Simulation summary

Compound	Symmetry	Case	Theory	Remark	Result	experiment
TiSiO$_{4}$	#216	-	WC	-	VRH shear modulus G 25.51 GPa; E$_{VRH}$ 71.30 GPa; elastic tensor component C$_{11}$ 138.6 GPa; elastic tensor component C$_{12}$ 104.8 GPa; elastic tensor component C$_{44}$ 33.65 GPa	-
ordered Cd$_{0.75}$Zn$_{0.25}$O	#25	-	SevenNet-l3i5 (machine-learned potential)	-	atomic volume 15.1 Å^3/atom	-
Mo$_{3}$InTe$_{3}$	#176	(0001) biaxial strain, ε = +1.5%	DFT-r2SCAN	-	atomic volume 27.0 Å^3/atom	-
RuCoPtNi	#47	-	PET-OMat-S (machine-learned potential)	not the ground state; without LO-TO splitting	top zone-centre optical mode 231 cm^-1	-
Mg$_{2}$SnGeO$_{6}$	#8	-	DFT-PBEsol	-	computed minimum direct band gap 0.564 eV	-
Mo$_{3}$NbN$_{4}$	#221	-	DFT-r2SCAN	doubtful	DOS within ~0.2 eV of E$_{F}$ 0.554 states/eV per atom	-
CsKMn$_{2}$F$_{6}$	#123	-	DFT-r2SCAN	-	maximum local spin moment 4.600 Bohr magnetons	-
SnTiSe$_{3}$Te	#11	-	rev-vdW-DF2	-	crystal density 5.742 g/cm³; average nearest-neighbor distance 2.661 Å; lattice parameter along the a axis 6.582 Å; lattice parameter b 3.726 Å; lattice parameter c 12.53 Å; lattice angle β of the conventional cell 90.86 deg	-
rock salt SrTe	#225	(001) biaxial strain, ε = -1.5%	DFT-PBEsol	-	atomic volume 35.2 Å^3/atom	-
Mg$_{14}$SiBi	#38	-	DFT-PBE	-	atomic volume 22.7 Å^3/atom	-
TiTa$_{5}$Ru$_{6}$	#10	12 GPa	DFT-r2SCAN	-	DOS within ~0.4 eV of E$_{F}$ 0.542 states/eV per atom	-
Ga$_{3}$AlP$_{3}$As	#8	-	PBEsol+D3(BJ)	-	atomic volume 20.7 Å^3/atom	-
TiSi$_{3}$O$_{8}$	#156	-	DFT-r2SCAN	doubtful: it includes the strain energy of another functional's geometry	formation energy from the elements -3.04 eV per atom	-
WReO$_{6}$	#123	10 GPa	DFT-PBE	-	lattice parameter along the a axis 3.764 Å; lattice parameter c 7.532 Å; crystal density 7.250 g/cm³; average nearest-neighbor distance 1.875 Å; minimum distance from W to its nearest neighbors 1.882 Å; largest W–ligand distance in the first coordination shell 1.902 Å	-
LiAsF6	R-3	+1.6% biaxial strain in the (0001) plane	PET-MAD-S 1.6 (machine-learned potential)	-	atomic volume 11.8 Å^3/atom	-
BaReH$_{9}$	#194	-	DFT-PBEsol	-	computed minimum direct band gap 3.613 eV	-
MnFeCo$_{3}$Ni$_{3}$	#166	-	MACE-MPA-0 (machine-learned potential)	-	frequency of the lowest Γ-point optical mode (negative values denote imaginary frequencies) 106.8 cm^-1	-
K2NiF4-type Sr$_{2}$ZrO$_{4}$	-	-1.6% [001] uniaxial strain	WC	doubtful	electron effective mass m* 0.50 m_0	-
GeSiCSn	#25	4.5 GPa	DFT-PBEsol	-	atomic volume 17.1 Å^3/atom	-
MgLaYO$_{4}$	#107	-	DFT-r2SCAN	-	lattice parameter along the a axis 3.829 Å; lattice parameter c 12.17 Å; crystal density 5.884 g/cm³; average nearest-neighbor distance 2.072 Å; minimum distance from Mg to its nearest neighbors 1.914 Å; largest Mg–ligand distance in the first coordination shell 2.311 Å	-
PtSiCSn	R3m	-	rev-vdW-DF2	-	formation energy from the elements 0.03 eV per atom	-
Al$_{4}$NP$_{2}$As	#160	-	PET-OMat-S (machine-learned potential)	-	elastic tensor component C$_{44}$ 38.42 GPa	-
Na3Li3P2	P3m1	-	revPBE	-	harmonic mean of the directional hole effective masses 0.508 m_0	-
PtRu$_{3}$GeSi$_{3}$	#6	constrained to the PtNi$_{3}$GeSi$_{3}$ lattice	r²SCAN+rVV10	-	DOS within ~0.2 eV of E$_{F}$ 0.620 states/eV per atom	-
Ba2LaRuSe6	R-3	at 1.5 GPa	DFT-PBEsol	-	DOS within ~0.2 eV of E$_{F}$ 0.785 states/eV per atom; spin polarization P close to the Fermi level -32.35 %	-
GeSi$_{2}$O$_{6}$	#5	-1.6% [001] uniaxial strain	PW91	-	atomic volume 12.9 Å^3/atom	-
LiNbO$_{3}$	#14	-3% [010] uniaxial strain	PET-MAD-S 1.6 (machine-learned potential)	-	E(ε) − E(0) 3.063 meV/atom; axial stress under uniaxial loading (tensile positive) -2.677 GPa	-
Ga$_{6}$AsSb$_{5}$	#8	-	DFT-PBE	-	computed band gap 0.00 eV	-
WSSe	#187	-	PBE+D3(BJ)	-	VRH shear modulus G 47.42 GPa; E$_{VRH}$ 113.2 GPa; elastic tensor component C$_{11}$ 227.8 GPa; elastic tensor component C$_{12}$ 44.41 GPa; elastic tensor component C$_{13}$ 11.60 GPa	-
Ru$_{2}$Rh	#63	-1.6% [100] uniaxial strain	DFT-PBEsol	-	DOS within ~0.2 eV of E$_{F}$ 0.849 states/eV per atom; E(ε) − E(0) 5.676 meV/atom; axial stress under uniaxial loading (tensile positive) -8.535 GPa	-
HgTe	P3221	-	DFT-PBEsol	-	harmonic mean of the directional hole effective masses 0.680 m_0; VRH shear modulus G 15.25 GPa; E$_{VRH}$ 39.55 GPa; elastic tensor component C$_{11}$ 48.94 GPa; elastic tensor component C$_{12}$ 17.24 GPa	HgTe (F-43m): hole mass = 0.42 m_e, shear modulus = 14.6 GPa (290 K, Hill average from single-crystal stiffnesses), Young's modulus = 39.4 GPa (290 K, Hill average from single-crystal stiffnesses)
YLi$_{3}$	#225	-	DFT-r2SCAN	-	DOS within ~0.2 eV of E$_{F}$ 1.109 states/eV per atom; ⟨v$_{F}$⟩ 3.191 10⁵ m/s; elastic tensor component C$_{11}$ 15.47 GPa; elastic tensor component C$_{12}$ 23.87 GPa; elastic tensor component C$_{44}$ 1.37 GPa	-